| Compound | System | Method | Remark | Reactant adsorption energy (negative if bound) [eV] | Product energy minus the sum of the isolated reactant energies [eV] |
|---|---|---|---|---|---|
| Ge(100)-(2×1), with one H on each dimer atom | etch step (*Ge)2(*GeH)GeBr + HCl(g) → (*Ge)2GeBrCl + *GeH2 (HCl breaking the Ge-Ge dimer bond), 1.28 nm² cell | HSE06-D3(BJ)//r2SCAN+rVV10 with a ωB97M-V cluster correction | not checked against measurements | -0.23 | 0.05 |